We ran r2SCAN on Pt substituting for Ir in Mg4IrZn (I4/mcm) (1 in 8) and found that its ΔE_sub is -0.87 eV.
We ran r²SCAN+rVV10 on Pt incorporated on the Ni sublattice (site 1 of 2) in FePdNi6 (P-6m2) (site fraction 1/18) (remark: doubtful: it includes the strain energy of another functional's geometry) and found that its ΔE_sub is -0.27 eV.
When Pt incorporated on the W sublattice in D019 WIr3 (P6_3/mmc) (site fraction 1/6) is calculated with PBEsol, the ΔE_sub is 2.04 eV.
We ran r²SCAN+rVV10+SOC on 1T-platinum disulphide and found that its computed largest energy gap near the Fermi level is 0.849 eV and its computed HOMO-LUMO gap is 0.849 eV. In experiments on PtS2 (P-3m1), the band gap is 0.95 eV (layer-type structure).